Calculated properties

HSE06 predicts that nickeline (nickel arsenide) (P63/mmc) (structure optimized with r2SCAN) (remark: the lattice has imaginary phonons at 295 K in one or more functionals) has a ballistic conductance per area (across the (0001) plane) of 0.921 ×10¹⁵ S/m², a ballistic conductance per area (across the (10-10) plane) of 0.799 ×10¹⁵ S/m², a ballistic conductance per area (across the (11-20) plane) of 0.832 ×10¹⁵ S/m² and a ballistic conductance per area (across the (10-11) plane) of 0.820 ×10¹⁵ S/m².

scalar-relativistic r2SCAN gives an isolated pair of neutral V and Pt atoms (lowest electronic state found, spin-unrestricted) an expectation value of S² (0.3 Å apart) of 3.77, an expectation value of S² (0.35 Å apart) of 3.76, an expectation value of S² (0.4 Å apart) of 0.76, an expectation value of S² (0.45 Å apart) of 0.75, an expectation value of S² (0.5 Å apart) of 3.76 and an expectation value of S² (0.6 Å apart) of 8.75.